Calculated properties

1. YPd2Al3 [P6/mmm], +1.5% biaxial strain in the (10-10) plane: v2-sregTM density of states within about 0.2 eV of the Fermi level 0.422 states/eV per atom
2. SnGe [P6_3mc, #186]: PBEsol+SOC density of states within about 0.2 eV of the Fermi level 0.041 states/eV per atom